Compound, Case, Method, Remark, Result
ferroelectric t-PbTiO₃(001) (P4mm) between (001)-oriented platinum plates with no voltage across them, "17 cation planes thick, ending in TiO2, fcc Pt strained to fit the film, abrupt single-domain model, with Zr in place of all the outermost cations at its top interface, polarized toward the top interface, planes counted from the interface that the polarization points away from", r²SCAN+rVV10, not checked against measurements, mean cation Bader charge in cation plane 7 2.28 e; mean cation Bader charge in cation plane 8 1.42 e; mean cation Bader charge in cation plane 9 2.28 e; mean cation Bader charge in cation plane 10 1.42 e; mean cation Bader charge in cation plane 11 2.28 e; mean cation Bader charge in cation plane 12 1.42 e
slab of hexagonal wurtzite Al₀.₆₇Sc₀.₃₃N(0001) in contact on both sides with the N-terminated surface of short-circuited WN(0001) electrodes, "8 cation planes thick, ordered alloy with zigzag chains of the rarer cation, NiAs-type WN strained to fit the film, abrupt single-domain model, planes counted from the interface that the polarization points away from", r²SCAN+rVV10, not checked against measurements; an electrode reconstructed, mean cation Bader charge in cation plane 7 2.23 e; mean cation Bader charge in cation plane 8 2.25 e
short-circuited IrO₂(100)/Pca2_1-Hf₀.₅Zr₀.₅O₂(001)/IrO₂(100) heterostructure with each electrode terminated by its O plane, "8 cation planes thick, ordered alloy, rutile IrO2 strained to fit the film, abrupt single-domain model, polarization counted from cubic fluorite, polarized from bottom to top, with one O vacancy in the outermost layer at the top interface, one per 79 Å², neutral cell, planes counted from the interface that the polarization points away from", r²SCAN+rVV10, not checked against measurements; the film became distorted at an interface, mean cation Bader charge in cation plane 7 2.66 e; mean cation Bader charge in cation plane 8 2.61 e
shorted FeCAP made of (001)-oriented Pca21 Hf₀.₅Zr₀.₅O₂ and W(110) electrodes, "8 cation planes thick, ordered alloy, bcc W strained to fit the film, abrupt single-domain model, polarization counted from cubic fluorite, with La in place of all the outermost cations and 1/2 O removed for each outermost cation at its top interface, polarized away from the top interface, planes counted from the interface that the polarization points away from", r²SCAN+rVV10, not checked against measurements, mean cation Bader charge in cation plane 7 2.66 e; mean cation Bader charge in cation plane 8 2.31 e
tetragonal-phase (P4mm) KNbO₃(001) with IrO₂-terminated SrIrO₃(001) top and bottom contacts shorted together, "17 cation planes thick, ending in KO, cubic perovskite SrIrO3 strained to fit the film, abrupt single-domain model, planes counted from the interface that the polarization points away from", r²SCAN+rVV10, not checked against measurements, mean cation Bader charge in cation plane 7 0.83 e; mean cation Bader charge in cation plane 8 2.87 e; mean cation Bader charge in cation plane 9 0.83 e; mean cation Bader charge in cation plane 10 2.87 e; mean cation Bader charge in cation plane 11 0.83 e; mean cation Bader charge in cation plane 12 2.87 e
ferroelectric t-PbTiO₃(001) (P4mm) between (001)-oriented palladium plates with no voltage across them, "17 cation planes thick, ending in TiO2, fcc Pd strained to fit the film, abrupt single-domain model, planes counted from the interface that the polarization points away from", r²SCAN+rVV10, not checked against measurements, mean cation Bader charge in cation plane 7 2.30 e; mean cation Bader charge in cation plane 8 1.43 e; mean cation Bader charge in cation plane 9 2.30 e; mean cation Bader charge in cation plane 10 1.43 e; mean cation Bader charge in cation plane 11 2.30 e; mean cation Bader charge in cation plane 12 1.43 e
zero-bias junction of w-ZnO(0001) with Si-terminated CoSi₂(111) on both sides, "8 cation planes thick, fluorite-type CoSi2 strained to fit the film, abrupt single-domain model, planes counted from the interface that the polarization points away from", r²SCAN+rVV10, not checked against measurements; an electrode reconstructed, mean cation Bader charge in cation plane 7 1.26 e; mean cation Bader charge in cation plane 8 1.06 e
a shorted capacitor of tetragonal (P4mm) KNbO3 (001) between Pd(001) electrodes, "16 cation planes thick, ending in NbO2 below and KO above, fcc Pd strained to fit the film, abrupt single-domain model, polarized toward the top interface, planes counted from the interface that the polarization points away from", r²SCAN+rVV10, not checked against measurements, mean cation Bader charge in cation plane 7 2.84 e; mean cation Bader charge in cation plane 8 0.83 e; mean cation Bader charge in cation plane 9 2.84 e; mean cation Bader charge in cation plane 10 0.83 e; mean cation Bader charge in cation plane 11 2.84 e; mean cation Bader charge in cation plane 12 0.83 e
a shorted capacitor of wurtzite AlN (0001) between Pt(111) electrodes, "8 cation planes thick, fcc Pt strained to fit the film, abrupt single-domain model, planes counted from the interface that the polarization points away from", r²SCAN+rVV10, not checked against measurements; an electrode reconstructed, mean cation Bader charge in cation plane 7 2.40 e; mean cation Bader charge in cation plane 8 2.35 e
tetragonal-phase (P4mm) PbTiO₃(001) with RuO₂-terminated SrRuO₃(001) top and bottom contacts shorted together, "17 cation layers, PbO-terminated, -3% biaxial strain, cubic perovskite SrRuO₃ strained to match the film, abrupt interfaces, single domain, layers numbered from the interface the polarization points away from", r²SCAN+rVV10, not checked against measurements, mean cation Bader charge in cation plane 7 1.43 e; mean cation Bader charge in cation plane 8 2.27 e; mean cation Bader charge in cation plane 9 1.43 e; mean cation Bader charge in cation plane 10 2.27 e; mean cation Bader charge in cation plane 11 1.43 e; mean cation Bader charge in cation plane 12 2.27 e
SrVO₃(001)/Pca2_1-HfO₂(001)/SrVO₃(001) heterostructure in short circuit with SrO electrode termination at both interfaces, "8 cation planes thick, cubic perovskite SrVO3 strained to fit the film, abrupt single-domain model, polarization counted from cubic fluorite, planes counted from the interface that the polarization points away from", r²SCAN+rVV10, not checked against measurements; the electrode is strained by up to 7.2%, mean cation Bader charge in cation plane 7 2.66 e; mean cation Bader charge in cation plane 8 2.59 e
wurtzite GaN(0001) thin-film capacitor with its top and bottom Ta(110) electrodes shorted together, "8 cation planes thick, bcc Ta strained to fit the film, single domain, planes counted from the interface that the polarization points away from", r²SCAN+rVV10, not checked against measurements; an interface reacted, mean cation Bader charge in cation plane 7 1.40 e; mean cation Bader charge in cation plane 8 0.42 e
zero-bias junction of w-Al₀.₇₅Sc₀.₂₅N(0001) with Ta-terminated TaN(111) on both sides, "8 cation layers thick, ordered alloy with zigzag minority-cation chains, rocksalt TaN strained to match the film, abrupt interfaces, single domain, layers numbered from the interface the polarization points away from", r²SCAN+rVV10, not checked against measurements; an electrode reconstructed, mean cation Bader charge in cation plane 7 2.26 e; mean cation Bader charge in cation plane 8 1.94 e
wurtzite Al₀.₆₇Sc₀.₃₃N(0001) thin-film capacitor with its top and bottom V(001) electrodes shorted together, "8 cation planes thick, ordered alloy with zigzag chains of the rarer cation, bcc V strained to fit the film, single domain, planes counted from the interface that the polarization points away from", r²SCAN+rVV10, not checked against measurements; the electrode is strained by up to 5.4%; an interface reacted, mean cation Bader charge in cation plane 7 2.12 e; mean cation Bader charge in cation plane 8 1.30 e
ferroelectric t-BaTiO₃(001) (P4mm) between (001)-oriented platinum plates with no voltage across them, "17 cation planes thick, ending in TiO2, fcc Pt strained to fit the film, abrupt single-domain model, planes counted from the interface that the polarization points away from", r²SCAN+rVV10, not checked against measurements, mean cation Bader charge in cation plane 7 2.30 e; mean cation Bader charge in cation plane 8 1.56 e; mean cation Bader charge in cation plane 9 2.30 e; mean cation Bader charge in cation plane 10 1.56 e; mean cation Bader charge in cation plane 11 2.30 e; mean cation Bader charge in cation plane 12 1.56 e
shorted MIM capacitor with a wurtzite AlN(0001) layer and SrIrO₃(001) electrodes (IrO₂ termination), "8 cation planes thick, cubic perovskite SrIrO3 strained to fit the film, single domain, planes counted from the interface that the polarization points away from", r²SCAN+rVV10, not checked against measurements; an electrode reconstructed; an interface reacted, mean cation Bader charge in cation plane 7 2.40 e; mean cation Bader charge in cation plane 8 2.38 e
tetragonal-phase (P4mm) PbTiO₃(001) with SrO-terminated SrIrO₃(001) top and bottom contacts shorted together, "17 cation planes thick, ending in TiO2, cubic perovskite SrIrO3 strained to fit the film, abrupt single-domain model, planes counted from the interface that the polarization points away from", r²SCAN+rVV10, not checked against measurements, mean cation Bader charge in cation plane 7 2.31 e; mean cation Bader charge in cation plane 8 1.44 e; mean cation Bader charge in cation plane 9 2.31 e; mean cation Bader charge in cation plane 10 1.44 e; mean cation Bader charge in cation plane 11 2.31 e; mean cation Bader charge in cation plane 12 1.44 e
a shorted capacitor of wurtzite AlN (0001) between NbO2-ended SrNbO3(001) electrodes, "8 cation planes thick, cubic perovskite SrNbO3 strained to fit the film, abrupt single-domain model, planes counted from the interface that the polarization points away from", r²SCAN+rVV10, not checked against measurements; the electrode is strained by up to 5.7%; an electrode reconstructed, mean cation Bader charge in cation plane 7 2.39 e; mean cation Bader charge in cation plane 8 2.32 e
tetragonal-phase (P4mm) BaTiO₃(001) with RuO₂-terminated SrRuO₃(001) top and bottom contacts shorted together, "13 cation planes thick, ending in BaO, cubic perovskite SrRuO3 strained to fit the film, abrupt single-domain model, planes counted from the interface that the polarization points away from", r²SCAN+rVV10, not checked against measurements, mean cation Bader charge in cation plane 7 1.56 e; mean cation Bader charge in cation plane 8 2.31 e; mean cation Bader charge in cation plane 9 1.56 e; mean cation Bader charge in cation plane 10 2.31 e; mean cation Bader charge in cation plane 11 1.56 e; mean cation Bader charge in cation plane 12 2.29 e
KNbO₃(001) thin-film capacitor (polar tetragonal P4mm phase) with TiC(001) electrodes at zero bias (short circuit), "16 cation planes thick, ending in NbO2 below and KO above, rock-salt TiC strained to fit the film, abrupt single-domain model, polarized away from the top interface, planes counted from the interface that the polarization points away from", r²SCAN+rVV10, not checked against measurements; the electrode is strained by up to 8.1%, mean cation Bader charge in cation plane 7 0.83 e; mean cation Bader charge in cation plane 8 2.87 e; mean cation Bader charge in cation plane 9 0.83 e; mean cation Bader charge in cation plane 10 2.87 e; mean cation Bader charge in cation plane 11 0.83 e; mean cation Bader charge in cation plane 12 2.86 e
zero-bias junction of w-Al₀.₆₇Sc₀.₃₃N(0001) with N-terminated ZrN(111) on both sides, "8 cation layers thick, ordered alloy with zigzag minority-cation chains, rocksalt ZrN strained to match the film, abrupt interfaces, single domain, layers numbered from the interface the polarization points away from", r²SCAN+rVV10, not checked against measurements; an electrode reconstructed, mean cation Bader charge in cation plane 7 2.23 e; mean cation Bader charge in cation plane 8 2.24 e
wurtzite Zn₀.₆₇Mg₀.₃₃O(0001) thin-film capacitor with its top and bottom Pt(111) electrodes shorted together, "film thickness: 8 cation planes, alloy order: zigzag minority-cation chains, electrodes: fcc Pt strained to the film, interfaces: abrupt, single domain, plane order: tail to head of P", r²SCAN+rVV10, not checked against measurements, mean cation Bader charge in cation plane 7 1.41 e; mean cation Bader charge in cation plane 8 1.32 e
"shorted Hf₀.₅Zr₀.₅O₂-based FeCAP (Pca21 phase, (001) orientation) with CoSi₂(001) electrodes terminated by silicon", "8 cation planes thick, ordered alloy, fluorite-type CoSi2 strained to fit the film, abrupt single-domain model, polarization counted from cubic fluorite, with 1 O removed for each outermost cation at its top interface, polarized toward the top interface, planes counted from the interface that the polarization points away from", r²SCAN+rVV10, not checked against measurements; the electrode is strained by up to 5.1%, mean cation Bader charge in cation plane 7 2.64 e; mean cation Bader charge in cation plane 8 2.02 e
a shorted capacitor of wurtzite AlN (0001) between Mo(110) electrodes, "12 cation planes thick, bcc Mo strained to fit the film, abrupt single-domain model, planes counted from the interface that the polarization points away from", r²SCAN+rVV10, not checked against measurements, mean cation Bader charge in cation plane 7 2.40 e; mean cation Bader charge in cation plane 8 2.40 e; mean cation Bader charge in cation plane 9 2.40 e; mean cation Bader charge in cation plane 10 2.40 e; mean cation Bader charge in cation plane 11 2.39 e; mean cation Bader charge in cation plane 12 2.16 e
wurtzite Al₀.₆₇Sc₀.₃₃N(0001) thin-film capacitor with its top and bottom Pt(111) electrodes shorted together, "8 cation planes thick, ordered alloy with zigzag chains of the rarer cation, fcc Pt strained to fit the film, abrupt single-domain model, with 1/3 N removed for each outermost cation at its top interface, polarized toward the top interface, planes counted from the interface that the polarization points away from", r²SCAN+rVV10, not checked against measurements, mean cation Bader charge in cation plane 7 2.23 e; mean cation Bader charge in cation plane 8 2.07 e
short-circuited CoAl(110)/Hf₀.₅Zr₀.₅O₂(001)/CoAl(110) capacitor with a ferroelectric Pca2_1 film, "8 cation planes thick, ordered alloy, CsCl-type CoAl strained to fit the film, abrupt single-domain model, polarization counted from cubic fluorite, planes counted from the interface that the polarization points away from", r²SCAN+rVV10, not checked against measurements; the electrode is strained by up to 6.9%, mean cation Bader charge in cation plane 7 2.67 e; mean cation Bader charge in cation plane 8 2.37 e
shorted FeCAP made of (001)-oriented Pca21 Hf₀.₅Zr₀.₅O₂ and Mo(110) electrodes, "8 cation planes thick, ordered alloy, bcc Mo strained to fit the film, abrupt single-domain model, polarization counted from cubic fluorite, with 1/2 F added for each outermost cation at its top interface, polarized away from the top interface, planes counted from the interface that the polarization points away from", r²SCAN+rVV10, not checked against measurements, mean cation Bader charge in cation plane 7 2.66 e; mean cation Bader charge in cation plane 8 2.27 e
ferroelectric t-KNbO₃(001) (P4mm) between (001)-oriented iridium plates with no voltage across them, "17 cation planes thick, ending in KO, fcc Ir strained to fit the film, abrupt single-domain model, planes counted from the interface that the polarization points away from", r²SCAN+rVV10, not checked against measurements, mean cation Bader charge in cation plane 7 0.83 e; mean cation Bader charge in cation plane 8 2.86 e; mean cation Bader charge in cation plane 9 0.83 e; mean cation Bader charge in cation plane 10 2.86 e; mean cation Bader charge in cation plane 11 0.83 e; mean cation Bader charge in cation plane 12 2.86 e
KNbO₃(001) thin-film capacitor (polar tetragonal P4mm phase) with TiN(001) electrodes at zero bias (short circuit), "17 cation planes thick, ending in NbO2, rock-salt TiN strained to fit the film, abrupt single-domain model, planes counted from the interface that the polarization points away from", r²SCAN+rVV10, not checked against measurements; the electrode is strained by up to 6.0%, mean cation Bader charge in cation plane 7 2.84 e; mean cation Bader charge in cation plane 8 0.83 e; mean cation Bader charge in cation plane 9 2.84 e; mean cation Bader charge in cation plane 10 0.83 e; mean cation Bader charge in cation plane 11 2.84 e; mean cation Bader charge in cation plane 12 0.83 e
zero-bias junction of w-ZnO(0001) with O-terminated RuO₂(101) on both sides, "8 cation planes thick, rutile RuO2 strained to fit the film, abrupt single-domain model, planes counted from the interface that the polarization points away from", r²SCAN+rVV10, not checked against measurements, mean cation Bader charge in cation plane 7 1.27 e; mean cation Bader charge in cation plane 8 1.25 e
wurtzite GaN(0001) thin-film capacitor with its top and bottom Ag(111) electrodes shorted together, "sharp-interface monodomain model, 8 cation planes numbered from tail to head of P, Ag (fcc, Fm-3m) strained to the film's in-plane cell", r²SCAN+rVV10, not checked against measurements, mean cation Bader charge in cation plane 7 1.61 e; mean cation Bader charge in cation plane 8 1.34 e
shorted FeCAP made of (001)-oriented Pca21 ZrO₂ and Mo(110) electrodes, "8 cation planes thick, bcc Mo strained to fit the film, abrupt single-domain model, polarization counted from cubic fluorite, planes counted from the interface that the polarization points away from", r²SCAN+rVV10, not checked against measurements, mean cation Bader charge in cation plane 7 2.67 e; mean cation Bader charge in cation plane 8 2.26 e